DFT results

According to r2SCAN, SiSn (C2/c) has a maximum phonon frequency at Γ (simulation cell) of 473.1 cm^-1.

At the r2SCAN level, RbScSe<sub>2</sub> (R-3m, No. 166) shows a maximum phonon frequency at Γ (simulation cell) of 273.9 cm^-1.